DFT results

- Ba2Mg5Ag5 intermetallic (space group Pmmm): r2SCAN d(log moment)/d(log volume) -2.20, bulk modulus 42.0 GPa
- ZrRuPdAl intermetallic (space group F-43m): r2SCAN (remark: elastically unstable) elastic constant C11 160 GPa, elastic constant C12 196 GPa, elastic constant C44 75.3 GPa
- NaW2O2Br6 (space group Imm2): r2SCAN+U+rVV10 average volume of sodium atoms by Bader partitioning 10.2 Å3, average volume of tungsten atoms by Bader partitioning 12.8 Å3, average volume of oxygen atoms by Bader partitioning 13.8 Å3, average volume of bromine atoms by Bader partitioning 33.9 Å3
- yttrium iron nickel germanide Y2FeNi3Ge4 (space group P-4m2): r2SCAN + SOC MCA constant -0.39 MJ/m³, magnetic anisotropy energy (MAE) -0.39 meV per magnetic atom